First-principles data

[HSE06-D3(BJ)//r2SCAN+rVV10] (2×1) Si(100) with one chlorine atom chemisorbed on each atom of the surface dimers, etch step (*Si)2(*SiCl)SiCl + HCl(g) → (*Si)(*SiCl)SiCl2 + *SiH (HCl breaking the Si-Si back bond; biaxially strained by +2%), 1.23 nm² surface cell (remark: not checked against measurements): adsorption energy before reaction (negative if bound) = -0.16 eV, reaction energy (from the separated reactants to the product) = 0.07 eV
[rev-vdW-DF2//r2SCAN+rVV10] Si0.5Ge0.5(100)-(2×1), with one F on each dimer atom, etch step F2(g) → F (on a further Ge) + F (on a further Si), with the surface's Ge-Si parted (the first reaction of F2 near the Si-Ge back bond of (*Ge)SiF3; once the site has reacted with 2 F2), at a site where one Ge atom starts bonded to Si at 2.36, Ge at 2.43, Ge at 2.44, Ge at 2.45 Å, 1.22 nm² cell (remark: not checked against measurements; one random arrangement of the alloy): adsorption energy before reaction (negative if bound) = -0.09 eV, reaction energy (from the separated reactants to the product) = -7.17 eV
[RPBE//r2SCAN+rVV10] α-quartz SiO2(10-10) with 7.6 vicinal silanols per nm², reaction O-H* + HfCl4 → O-HfCl3* + HCl (first ligand exchange), 1.31 nm² surface cell (remark: not checked against measurements): adsorption energy before reaction (negative if bound) = 0.25 eV, reaction energy (from the separated reactants to the separated products) = 0.44 eV, reaction energy (from the separated reactants to the separated products, at the best site found) = 0.62 eV, reaction energy (from the separated reactants to the adsorbed products, before desorption) = 0.78 eV, desorption energy of the gaseous product = -0.34 eV
[RPBE//r2SCAN+rVV10] Ge(100)-(2×1), with one H on each dimer atom, etch step (*Ge)2(*GeH)GeH + HF(g) → (*Ge)(*GeH)GeHF + *GeH (HF breaking the Ge-Ge back bond), 1.28 nm² cell (remark: not checked against measurements): adsorption energy before reaction (negative if bound) = 0.02 eV, reaction energy (from the separated reactants to the product) = 0.66 eV
[rev-vdW-DF2//r2SCAN+rVV10] otherwise H-covered diamond(001)-2×1, reaction H(g) + CH3* → CH2* + H2(g) (abstraction by a radical) at a surface C atom, a neighbouring C bears H, 1.01 nm² cell (remark: not checked against measurements): adsorption energy before reaction (negative if bound) = -0.11 eV, reaction energy (from the separated reactants to the separated products) = -0.36 eV, reaction energy (from the separated reactants to the adsorbed products, before desorption) = -0.41 eV, desorption energy of the gaseous product = 0.05 eV